Crystal  Symmetry  Case  Functional  Volume [Å³ per atom]
ZrTiAgIn  P4mm  -  PBEsol  19
MnNi$_{3}$S$_{4}$  P-43m  -2.25% (110) biaxial strain  HSE06  16